Q: What does HSE03 give for VRe [Imma]?
A: The electronic DOS in a window of about ±0.2 eV centered on the Fermi energy is 0.395 states/eV per atom, the mean Fermi velocity ⟨v$_{F}$⟩ is 6.598 10⁵ m/s, the shear modulus (VRH average) is 163.2 GPa, the Hill-averaged Young's modulus is 417.2 GPa, the Poisson's ratio (Voigt–Reuss–Hill average) is 0.279 and the polycrystalline longitudinal sound velocity is 6.078 km/s.

Q: What does DFT-r2SCAN give for monoclinic TiMo$_{4}$ [C2/m, monoclinic] (+3% equibiaxial strain in (010))?
A: The electronic DOS in a window of about ±0.2 eV centered on the Fermi energy is 0.614 states/eV per atom, the ΔE vs. the undeformed cell is 27.91 meV/atom and the half-trace of the in-plane stress tensor (compression negative) is 9.275 GPa.

Task: estimate the MACE-MPA-0 (machine-learned potential) result for tetragonal MnCu$_{4}$Hg$_{5}$ [P4/mmm, tetragonal] (+1.2% equibiaxial strain in (001)).
Answer: mean atomic volume 17.1 A^3/atom

Q: What does revPBE0 give for triclinic C$_{4}$H$_{24}$Cl$_{2}$N$_{8}$NiO$_{8}$Te$_{4}$ [P$\bar{1}$, triclinic]?
A: The total magnetic moment per atom is 0.04 μ_B/atom.

Task: estimate the rVV10 result for triclinic C$_{16}$H$_{10}$ZnN$_{4}$O$_{2}$ [P$\bar{1}$, triclinic] (remark: without LO-TO splitting).
Answer: top zone-centre optical mode 3121 cm-1

Task: estimate the MS-B86bl result for orthorhombic CrOs$_{3}$ [Pmmn, orthorhombic].
Answer: computed band gap 0.00 eV

Q: What does DFT-r2SCAN give for monoclinic TiMo$_{4}$Al [C2/m, monoclinic] (under uniaxial strain of +0.75% in the [001] direction)?
A: The cell length a is 9.805 Å, the lattice parameter b is 3.168 Å, the cell length c is 6.365 Å, the density is 8.098 g/cm3, the ⟨d$_{NN}$⟩ is 2.656 Å and the minimum first-shell coordination distance d$_{min}$ of Mo is 2.614 Å.

Q: What does optB88-vdW give for hexagonal W$_{2}$MoSe$_{6}$ [P$\bar{6}$m2, hexagonal] (0.5 GPa)?
A: The hole effective mass (harmonic mean over directions) is 0.917 m_0.

Task: estimate the DFT-PBEsol result for orthorhombic NbCoNi [Cmcm, orthorhombic].
Answer: bulk modulus B 238 GPa

Q: What does optB88-vdW give for Y4IrTe3 [Cmmm] (Imma order) (remark: doubtful: it includes the strain energy of another functional's geometry)?
A: The energy per atom referenced to the Cmmm atomic arrangement is -0.032 meV/atom.

Q: What does MACE-MPA-0 (machine-learned potential) give for tetragonal Zr$_{2}$Nb$_{2}$AlGa [P4/nmm, tetragonal]?
A: The mean atomic volume is 19.5 A^3/atom.

Q: What does DFT-HSE06 give for NaH [P63/mmc]?
A: The computed band gap is 4.29 eV.